First-principles data

Compound	System	Theory	Remark	Ligand uptake energy (negative = exothermic) [eV]
α-AlF<sub>3</sub>(01-12) plus one AlF<sub>3</sub> unit	reaction Al* + F* + CF3COOH(g) → Al(CF3COO)* + HF(g) at the added Al atom (originally bonded to 5 F), surface unit cell of 1.92 nm²	ωB97M-V//r²SCAN+rVV10	not checked against measurements; a state may be metastable	-0.23
fluorinated monoclinic HfO2(-111), with 18.3 F per nm²	reaction Hf* + F* + CF3COOH(g) → Hf(CF3COO)* + HF(g) at a top Hf atom (originally bonded to 6 F; already out on the surface, 6.3 Å from its lattice site), in a rebuilt form of the surface, 1.31 nm² cell	rev-vdW-DF2//r²SCAN+rVV10	not checked against measurements; the surface has many rebuilt forms, and lower ones may exist; the surface is metastable, as it has a lower form	-0.13